DFT results

BaMgAl3 (I-4m2), In substituting for Mg, 1 in 9; PET-OMat-S (machine-learned potential); substitution energy -0.4 eV
Nb3Rh (Pm-3n), lead at the rhodium position (PbRh), sublattice concentration 1/8; HSE06 hybrid DFT; substitution energy 2.4 eV
orthorhombic FeB4, carbon at the boron position (CB) (6-fold site), sublattice concentration 1/32; HSE06 hybrid DFT; substitution energy 2.0 eV
ZnO (P3m1), Al substituting for Zn (site 6 of 6), 1 in 18; HSE06 hybrid DFT (remark: doubtful: it includes the strain energy of another functional's geometry); substitution energy -2.5 eV
Si4C (Imm2), arsenic at the silicon position (AsSi) (site 2 of 5), sublattice concentration 1/40; r2SCAN+SOC (remark: doubtful: it includes the strain energy of another functional's geometry); substitution energy 1.4 eV
NiAl2 (I4/mmm), indium at the aluminum position (InAl) (10-fold site), sublattice concentration 1/20; MACE-MPA-0 (machine-learned potential); substitution energy 0.7 eV
AgIn5 (I4/mcm), tin at the indium position (SnIn) (9-fold site), sublattice concentration 1/20; HSE06 hybrid DFT (remark: doubtful); substitution energy 0.3 eV
AuAgSn4 (C2/m), germanium at the tin position (GeSn), sublattice concentration 1/16; r2SCAN meta-GGA; substitution energy 0.4 eV